Simulation summary

crystal, symmetry, system, method, result
Pt1 Sn1 Sr1, P213, -, MACE-MPA-0 (machine-learned potential), longitudinal speed of sound in a polycrystal 2.894 km/s; transverse speed of sound in a polycrystal 1.238 km/s; elastic Debye temperature 135.8 K
IrPt2Si4, C2/m, on the lattice of IrPt2Ge4, r²SCAN, mean distance to the nearest neighbour 2.478 Å; mean distance from the Si site to its 5 nearest neighbours 2.537 Å
Pd2 Zn1 Zr1, P63/mmc, -, vdW-DF-cx, energy of formation -0.64 eV per atom
Ge2 Si2 Sn1, Imm2, +1.5% uniaxial strain along [100], r²SCAN, "energy relative to the unstrained cell 2.081 meV/atom; uniaxial stress, positive in tension 1.870 GPa"